When monoclinic ordered Sn0.25Ge0.75S0.25Te0.75 in Pm, #6 is calculated with MACE-MPA-0 (machine-learned potential), the polycrystalline shear modulus in the Voigt-Reuss-Hill approximation is 14.40 GPa, the polycrystalline Young's modulus (Hill) is 37.49 GPa, the Poisson's ratio (Voigt–Reuss–Hill average) is 0.301, the v_L (polycrystal) is 3.021 km s⁻¹, the polycrystalline transverse sound velocity is 1.611 km s⁻¹ and the θ_D from the mean sound velocity is 176.2 K.
We ran rigid-ion Morse (force field) on orthorhombic ordered Ba0.25Sr0.5Ca0.25O in Cmmm, #65 and found that its polycrystalline shear modulus in the Voigt-Reuss-Hill approximation is 42.06 GPa, its polycrystalline Young's modulus (Hill) is 107.1 GPa, its Γ-point frequency of the computational cell's topmost phonon branch is 478.8 cm^-1, its formation energy referenced to the Cmmm phases of BaSr3O4 and BaCa3O4 is -7.750 meV atom⁻¹, its Poisson's ratio (Voigt–Reuss–Hill average) is 0.274 and its v_L (polycrystal) is 5.132 km s⁻¹.
When trigonal CuTiB in P-3m1, #164 is calculated with MACE-MPA-0 (machine-learned potential), the polycrystalline shear modulus in the Voigt-Reuss-Hill approximation is 67.82 GPa, the polycrystalline Young's modulus (Hill) is 175.6 GPa, the single-crystal elastic constant C11 is 265.5 GPa, the single-crystal elastic constant C12 is 75.17 GPa, the single-crystal elastic constant C13 is 95.73 GPa and the single-crystal elastic constant C33 is 218.4 GPa.
We ran PET-MAD-S 1.6 (machine-learned potential) on Ca3Ag2Zn in Cmmm and found that its polycrystalline shear modulus in the Voigt-Reuss-Hill approximation is 20.18 GPa, its polycrystalline Young's modulus (Hill) is 52.07 GPa, its Poisson's ratio (Voigt–Reuss–Hill average) is 0.290, its v_L (polycrystal) is 3.900 km s⁻¹, its polycrystalline transverse sound velocity is 2.120 km s⁻¹ and its θ_D from the mean sound velocity is 241.7 K.
We ran DFT-r2SCAN on B3P2Sb in P3m1 and found that its polycrystalline shear modulus in the Voigt-Reuss-Hill approximation is 126.1 GPa, its polycrystalline Young's modulus (Hill) is 290.7 GPa, its single-crystal elastic constant C11 is 310.7 GPa, its single-crystal elastic constant C12 is 58.61 GPa, its single-crystal elastic constant C13 is 39.38 GPa and its single-crystal elastic constant C33 is 361.2 GPa.
We ran PET-OMAD-S (machine-learned potential) on trigonal WSi5C6 in P3m1, #156 and found that its polycrystalline shear modulus in the Voigt-Reuss-Hill approximation is 120.8 GPa, its polycrystalline Young's modulus (Hill) is 305.9 GPa, its single-crystal elastic constant C11 is 408.5 GPa, its single-crystal elastic constant C12 is 120.0 GPa, its single-crystal elastic constant C13 is 105.1 GPa and its single-crystal elastic constant C33 is 487.8 GPa.
We ran PET-MAD-S 1.6 (machine-learned potential) on LaCuP in I41md and found that its polycrystalline shear modulus in the Voigt-Reuss-Hill approximation is 47.49 GPa, its polycrystalline Young's modulus (Hill) is 121.0 GPa, its single-crystal elastic constant C11 is 138.3 GPa, its single-crystal elastic constant C12 is 66.20 GPa, its single-crystal elastic constant C13 is 57.52 GPa and its single-crystal elastic constant C33 is 163.6 GPa.
When hexagonal ordered Ti2In0.5Al0.5C in P-6m2, #187 is calculated with PET-MAD-S 1.6 (machine-learned potential), the polycrystalline shear modulus in the Voigt-Reuss-Hill approximation is 104.0 GPa, the polycrystalline Young's modulus (Hill) is 247.6 GPa, the single-crystal elastic constant C11 is 279.9 GPa, the single-crystal elastic constant C12 is 66.31 GPa, the single-crystal elastic constant C13 is 64.71 GPa and the single-crystal elastic constant C33 is 248.2 GPa.
We ran PET-OMat-S (machine-learned potential) on orthorhombic SnCuAuZr in Pmmm, #47 and found that its polycrystalline shear modulus in the Voigt-Reuss-Hill approximation is 34.44 GPa, its polycrystalline Young's modulus (Hill) is 92.84 GPa, its Poisson's ratio (Voigt–Reuss–Hill average) is 0.348, its v_L (polycrystal) is 3.764 km s⁻¹, its polycrystalline transverse sound velocity is 1.818 km s⁻¹ and its θ_D from the mean sound velocity is 229.0 K.
When rhombohedral ordered HgS0.25Se0.5Te0.25 in R3m, #160 is calculated with PET-OMat-S (machine-learned potential), the polycrystalline shear modulus in the Voigt-Reuss-Hill approximation is 13.68 GPa, the polycrystalline Young's modulus (Hill) is 36.81 GPa, the single-crystal elastic constant C11 is 61.68 GPa, the single-crystal elastic constant C12 is 28.83 GPa, the single-crystal elastic constant C13 is 26.56 GPa and the single-crystal elastic constant C33 is 70.05 GPa.
We ran MACE-MPA-0 (machine-learned potential) on CaMgTi4O8 in Amm2 and found that its polycrystalline shear modulus in the Voigt-Reuss-Hill approximation is 69.93 GPa, its polycrystalline Young's modulus (Hill) is 186.6 GPa, its Γ-point frequency of the computational cell's topmost phonon branch is 545.5 cm^-1, its formation energy referenced to the Cmcm phases of CaTi2O4 and MgTi2O4 is 9.856 meV atom⁻¹, its Poisson's ratio (Voigt–Reuss–Hill average) is 0.335 and its v_L (polycrystal) is 8.080 km s⁻¹.
We ran DFT-PBEsol on Sn2Si5C in Cmm2 and found that its polycrystalline shear modulus in the Voigt-Reuss-Hill approximation is 44.41 GPa, its polycrystalline Young's modulus (Hill) is 113.9 GPa, its Poisson's ratio (Voigt–Reuss–Hill average) is 0.282, its empirically predicted hardness H_V is 6.705 GPa, its v_L (polycrystal) is 6.042 km s⁻¹ and its polycrystalline transverse sound velocity is 3.328 km s⁻¹.